α-cristobalite SiO2(101) surface with 4.9 single silanol groups per nm², band of the Si-O stretch of OH bonded to Si (mixed with the motion of the slab's own bonds; one mode per cell) at the reacting site before the step La-O-H* + Hf(NMe2)4 → La-O-Hf(NMe2)3* + HNMe2 (earlier: LaCp3 binds at O-H and loses Cp as CpH, then H2O replaces the grafted group's Cp with OH, releasing CpH (twice)), 1.6 nm² supercell / r2SCAN+rVV10 (remark: not checked against measurements; other bonds also changed, which the equation doesn't show) / infrared intensity I_⊥ (per cell, field perpendicular to the surface plane): 39 km/mol